Cu2O(111) [Pn-3m] on a 4H SiC(10-10) substrate, coincidence cell 3 by r2SCAN+rVV10 with HSE06 band edges -> valence band offset (film relative to the substrate) 0.0646 eV, conduction band offset (film relative to the substrate) -1.12 eV
SrAgP(10-10) [P63/mmc] on an AlInP2(112) [P-4m2] [zincblende (110)] substrate, coincidence cell 2 by r2SCAN+rVV10 with HSE06 band edges -> valence band offset (film relative to the substrate) 1.06 eV, conduction band offset (film relative to the substrate) -0.186 eV
SrIn2P2(0001) [P63/mmc] on a MgTe(11-20) [P63mc] substrate by r2SCAN+rVV10 with HSE06 band edges -> valence band offset (film relative to the substrate) 1.61 eV, conduction band offset (film relative to the substrate) -0.497 eV
NdRhO3(100) [Pnma] on a GdAlO3(001) [Pnma] substrate by r2SCAN+rVV10 with HSE06 band edges (remark: 4f levels left out) -> valence band offset (film relative to the substrate) 1.30 eV, conduction band offset (film relative to the substrate) -3.28 eV